Formula	Symmetry	Case	Method	Remark	Magnetic moment [μB/atom]
Al2Ag2Co	I4mm, no. 107	(100) surface, 11.8 Å film	r2SCAN meta-GGA	-	0.2
IrFe5	Cmmm, no. 65	(100) surface, 4.0 Å film	r2SCAN meta-GGA	-	2.6
TiNb2Co4Ag	C2/m	-	DFT-LDA	-	0.2
CuCo4Ru3	Cm, no. 8	-	DFT (PBEsol)	-	0.7
CoCaTeO5	C2/c, no. 15	(010) surface, 9.2 Å film	r2SCAN meta-GGA	-	0.4
NiPd2	I4/mmm, no. 139	(100) surface, 4.1 Å film	r2SCAN meta-GGA	-	0.6
BaFeN3	C2/m	(010) surface, 6.6 Å film	DFT (PBEsol)	doubtful	0.1
Ir2Co5	R-3m	(11-20) surface, 3.9 Å film	DFT (PBEsol)	-	1.3
Ga2Fe2S5	P6_3/mmc, no. 194	-	r2SCAN+rVV10	not the ground state	0.9
Fe3Pt4Ni2	C2/m	(100) surface, 11.8 Å film	r2SCAN meta-GGA	-	1.4
In4Rh5Mn	P4/mmm, no. 123	(110) surface, 6.7 Å film	HSE03	-	0.5
ZnFe	P4/mmm, no. 123	(110) surface, 10.7 Å film	HISS	doubtful: the cells may be in different spin or electronic states, so their differences needn't come from the stated change	1.4
Ni	Fm-3m	(001) surface, 12.1 Å film	r2SCAN meta-GGA	-	0.7
SnVSe4	C2/m, no. 12	freestanding sheet, 1 layer	r2SCAN meta-GGA	-	0.2
Tl2ReCl2Br4	C2/m	-	HSEsol	not the ground state	0.3
Bi2Mn2Ca	P2_1/m, no. 11	-	optB88-vdW	not the ground state	1.5
Ni2Co2Fe	R3m, no. 160	(11-20) surface, 3.7 Å film	DFT-LDA	-	1.6
Ni5Fe4Mn	P4/m, no. 83	(110) surface, 11.7 Å film	r2SCAN meta-GGA	-	1.9
FeNaO6I	P312, no. 149	(11-20) surface, 10.0 Å film	HISS	-	0.3
RuCaO3	Pnma, no. 62	(001) surface, 7.9 Å film	r2SCAN+rVV10	-	0.4
InRh2Pu2	P4/mbm, no. 127	-	DFT-LDA	-	1.9
MnSr2O3Cl	P4/nmm, no. 129	-	DFT (PBEsol)	-	0.6
Ni3Co8	C2/m, no. 12	-	SOGGA	-	1.4
NiSr2O3Cl	P4/nmm, no. 129	(100) surface, 7.6 Å film	r2SCAN+rVV10	-	0.1